Calculated properties

We ran vdW-DF-cx on Pt4Rh3Cr2 (#12) (remark: not the ground state) and found that its magnetic moment is 0.37 μB per atom.
We ran DFT-LDA on the (110) facet of ZnIrCrTi (#216) (thickness t = 4.3 Å) and found that its magnetic moment is 0.78 μB per atom.
When the (100) facet of Al6Ni3PtCo2 (#10) (thickness t = 6.1 Å) is calculated with r²SCAN, the magnetic moment is 0.18 μB per atom.
We ran BEEF-vdW on Ta2MnCuPt12 (I4/mmm) and found that its magnetic moment is 0.29 μB per atom.
When GaAl2Mn (#136) is calculated with MVS, the magnetic moment is 0.25 μB per atom.
When the (001) facet of NiPt6Mn2 (#69) (thickness t = 11.6 Å) is calculated with GGA-PBEsol (remark: not the ground state), the magnetic moment is 0.92 μB per atom.
We ran HSE on gamma-MnO2 (C2/m) (remark: not the ground state) and found that its magnetic moment is 1.00 μB per atom.
When the (11-20) facet of HgMnTe2 (#166) (thickness t = 5.7 Å) is calculated with HSE, the magnetic moment is 0.86 μB per atom.
We ran HISS on Cs2MnF2Cl4 (I4/mmm) and found that its magnetic moment is 0.33 μB per atom.
We ran GGA-PBEsol on the (10-10) facet of Co3Fe2Ge (#164) (thickness t = 6.9 Å) and found that its magnetic moment is 1.56 μB per atom.
When the (11-20) facet of GaMn4C2As (#187) (thickness t = 7.3 Å) is calculated with r²SCAN, the magnetic moment is 1.20 μB per atom.
When the (010) facet of Ni2CoRu3 (#8) (thickness t = 7.8 Å) is calculated with r²SCAN, the magnetic moment is 0.52 μB per atom.